First-principles data

1. methylated a-SiO₂ slab modeling SiOCH, bearing 2.8 Si-CH₃ groups and 1.4 OH groups per nm², reaction [C2H3O2]* + RuCpEt(CO)2 → [C2H3O2]Ru(C5H5)Et(CO)* + CO (RuCpEt(CO)2 = dicarbonyl(cyclopentadienyl)(ethyl)ruthenium) at a full inhibitor layer of acetic acid (bound by AcOH + OH* → C2H3O2* + H2O; 0.7 per nm²), 1.45 nm² periodic slab, gas held at 10 Pa: transition-state theory on HSE06-D3(BJ)//r2SCAN+rVV10 (remark: not checked against measurements; an unconfirmed saddle; one patch of a glass that a learned potential made; the slab may have a lower form; with estimated vibrations) log10[k(250 °C)/s⁻¹] for the adsorbed precursor state reacting -11.7
2. NH₂/NH-terminated amorphous Si₃N₄ (4.3 NH₂/nm², 4.3 NH/nm²), reaction [C2H3O2]* + Hf(NO3)4 → NO3* + [C2H3O2]Hf(NO3)3 at a full inhibitor layer of acetic acid (bound by AcOH + NH2* → C2H3O2* + NH3; 4.3 per nm²), 1.16 nm² periodic slab, gas held at 10 Pa: transition-state theory on HSE06-D3(BJ)//r2SCAN+rVV10 (remark: not checked against measurements; from a constrained structure, not a true saddle; its edge-sharing tetrahedra may be unusually reactive; one patch of a glass that a learned potential made; the slab has a lower form; with estimated vibrations) log10[k(250 °C)/s⁻¹] for the adsorbed precursor state reacting -15.4